Calculated properties

compound; space group; case; theory; remark; result
HfO2; Pca21; interstitial O, net spin 1 μB at charge -1 and 0 μB at charge -2; r2SCAN + one-dimensional multiphonon theory with HSE06 coupling; "one charge is never the lowest (negative U); such values missed their lab check badly, and real capture can be far faster"; electron trapping cross-section at 300 K, direct multiphonon mechanism, trap charge -1 before capture 1.3e-24 cm²
alpha-Al2O3; No. 167; C-Y pair (C_{O}–Y_{Al}), charge +3, spin 1/2, about C1 symmetry, nucleus: O with 4 Al at 1.84 to 1.96 Å, 2.52 Å from the atom with the most spin; r2SCAN on HSE06 geometries; -; site spin magnetisation (Voronoi-cell integration) 0.036 electrons
BH3 adsorbed on N(CH3)2-precovered Mo(110) with 4.5 N(CH3)2 per nm²; -; lateral cell area: 1.12 nm²; rev-vdW-DF2; "this method missed its lab check on clean surfaces; the layer rearranges into a higher form than its reference, and a lower one may exist"; "energy of adsorption (negative = exothermic) -2.33 eV; adsorption energy difference from the bare surface (positive if weaker) 0.64 eV"
α-cristobalite SiO2(101) with 4.9 single silanols per nm²; -; "C atom (in C2H6AlO; bonded to 3 H and O) of the adsorbed product of the step O-AlMe2* + N2O → O-AlMe(OMe)* + N2 (earlier: AlMe3 monomer binds at O-H and loses Me as CH4), coverage 0.61 per nm²"; HSE06 ΔSCF on r2SCAN+rVV10 geometries; "not checked against measurements; the product may have lower forms"; C 1s BE shift from the vapor-phase AlMe3 value for C with bonds to 3 H and Al 2.40 eV
a shorted capacitor of wurtzite Al0.67Sc0.33N (0001) between Mo(110) electrodes; -; 8 cation planes thick, ordered alloy with zigzag chains of the rarer cation, bcc Mo strained to fit the film, abrupt single-domain model, with 1/3 N added for each outermost cation at its top interface; PBEsol with a finer k-mesh on r2SCAN+rVV10 geometries; "not checked against measurements; an electrode reconstructed"; ΔE (P_up state minus P_down state) -0.49 J/m²
a bilayer of H-MoSTe (S-Mo-Te from the bottom) on H-MoSTe (Te-Mo-S from the bottom) midway between AbA BcB and AbA CaC stacking; -; sites lettered from the bottom, anions in capitals; rev-vdW-DF2; "not checked against measurements; sensitive to the choice of valence shells"; "ΔE relative to AbA BcB stacking 19.40 meV per unit cell; interlayer distance between facing atomic planes 3.024 Å"
bare Si(100) surface, p(2×2) buckled-dimer reconstruction; -; reaction Sn(NMe2)4 → Sn(NMe2)3* + NMe2* (dissociative adsorption), lateral cell size 1.18 nm²; r2SCAN+rVV10; its k-points omit Γ, so the gap may be too wide; "theoretical thin-slab band gap including surface states before the reaction 0.45 eV; theoretical band gap E_g of the thin slab with its surface states in the product-adsorbed configuration 0.65 eV"
Y,Mo co-doped antipolar orthorhombic Pbca ZrO2 with 6.25% Y and 3.12% Mo on the cation sites; -; relaxed lattice parameters and positions (zero stress), one Zr29Y2MoO64 SQS, no configurational averaging; r2SCAN+rVV10; not checked against measurements; total energy relative to the ferroelectric orthorhombic phase (Pca21) -13.3 meV per formula unit
Si-rich a-SiN:H with 13 at.% H (Si52N56H16 model); -; reaction Si-Si + H2 → Si-H + H-Si of one molecule with one Si-Si bond, at one 2.26 Å bond picked for a low transition state, with the attacked Si bonded to 3 N and 1 Si, and the leaving Si to 3 N and 1 Si at angles of 96°, 109° and 122° to the bond, before the molecule comes; r2SCAN+rVV10; the glass is a bond-switching model; "net charge on the attacked Si by Bader partitioning 2.72 e; Bader charge of the leaving silicon 1.92 e"
clean Al(110) surface after addition of 1.1 F/nm²; -; recoil ejection of AlF from the surface, outward momentum normal to the surface imparted to the entire AlF moiety, attached via 7 Al–Al bonds with its Al lying 1.68 Å beneath the topmost atom, 0.90 nm² simulation cell, 0 K; r2SCAN meta-GGA; -; "⟨d(Al-Al)⟩ to the surface before the kick 2.84 Å; d(Al-F) within the group, prior to the kick 1.68 Å; group Bader charge q_Bader before recoil -0.01 e; Bader partial charge on the recoil aluminum atom before it is kicked 0.88 e; average QTAIM charge of the Al atoms directly bonded to it before the impulse 0.03 e"
3C-SiC; -; W atom occupying a Si lattice site, 3C polytype, charge 0, spin 1, about Td symmetry, nucleus: C with 4 Si at 1.89 Å, 3.61 Å from the atom with the most spin, mean of 12 alike; HSE06 hybrid DFT; -; "isotropic ¹³C hyperfine coupling constant -0.28 MHz; ¹³C anisotropic hyperfine parameter b (A∥ = a + 2b) 0.36 MHz; site spin magnetisation (Voronoi-cell integration) 0.001 electrons"
bare AlN(10-10) surface; -; "surface Al atom (bonded to 3 N, and to O of the adsorbate; level with the adsorbate-free surface's top heavy atom; one of 5 alike) beside reacted W(CO)6 (split into C6O5W (on Al and N) and O (on Al)), 1.08 nm⁻² coverage"; PBEsol ΔSCF on r2SCAN+rVV10 geometries; "its lab check passed, but had no case like this; its calibration, in a metal, may not carry over; other products may be lower"; Al 2p3/2 binding energy (referenced to the vacuum level of the adsorbate-free surface, calibrated to one measured line) 78.07 eV
reaction cyclo[CCCHCHCHCH]* → CCHCHCHCHC* on Si/Ti-terminated C54-TiSi2(131) (axes a < b < c); -; -; rev-vdW-DF2; a much lower path may exist; "r‡(C–C), breaking bond 2.00 Å; abs(ν_imag) at the TS, rigid slab 301 cm⁻¹; Bader charge on the adsorbate in the transition state (net) -2.17 e; ZPE correction to the forward barrier -0.14 eV"
amorphous GaZnO_x (Ga/Zn = 1/2); -; "O atom (bonded to 1 Ga and 3 Zn; 2.55 Å from the defect) at an O vacancy (charge 0; the missing O was bonded to 1 Ga and 3 Zn; nearest metals Ga at 1.4 Å, Zn at 1.6 Å, Zn at 2.2 Å, Zn at 2.3 Å and Zn at 3.2 Å)"; r2SCAN meta-GGA; "such values missed their lab check; a learned potential made the glass"; "¹⁷O quadrupolar coupling constant C_Q 3.05 MHz; asymmetry parameter of the nuclear quadrupole interaction 0.73"
H at an interstitial site in low-density amorphous InGaZnO4, ρ = 5.24 g cm⁻³; -; model 8 (168 atoms/cell); r2SCAN + transition-state theory; "a learned potential made the glass; the activation energy is too high, to judge by measurements"; "log₁₀ D_q (cm² s⁻¹), q = +1, at 100 °C -18.4; log₁₀ D_q (cm² s⁻¹), q = +1, at 200 °C -15.1; log₁₀ D_q (cm² s⁻¹), q = +1, at 300 °C -13.0; log₁₀ D_q (cm² s⁻¹), q = +1, at 400 °C -11.5"
the gas-phase dissociation BCpMe2⁺ → BCpMe⁺ + CH3; -; -; ωB97M-V//ωB97X-D3(BJ); not checked against measurements; dissociation energy D_0 0.50 eV